Q: What does WC give for a Sn3SeTe2(11-20) slab in No. 164 (slab thickness = 4.4 Å)?
A: The VBM depth below vacuum is 4.61 eV.